Simulation summary

Q: What does r2SCAN+rVV10 give for the etch step *TiF2 + *O + HF(g) + H2O(g) → *TiF2-F + *O-H + H2O(g), where F is shared with Ti (HF splitting its H-F bond over TiF2 and O, with H2O as the proton's relay) on fluorinated anatase TiO2(101), with 5.2 terminal F and 5.2 bridging F per nm² (1.16 nm² cell) (remark: the saddle covers only a later part of the step)?
A: The net Bader charge on the reacting Ti atom at the saddle point is 2.43 e and the net Bader charge on the reacting F atom at the saddle point is -0.69 e.